Calculated properties

With GGA-PBE, we obtain for silver indium molybdate (AgInMo2O8) (I-4) (P = 20 GPa) a volume of 11 Å³/atom. Calculations on CGe2Sn (P3m1) with rev-vdW-DF2 yield a volume of 19 Å³/atom. With PET-OMat-S (machine-learned potential), we obtain for N3NbZr2 (Cmcm) a volume of 12 Å³/atom. With GGA-PBEsol, we obtain for CrN7Ti5Zr (I4mm) a volume of 10 Å³/atom.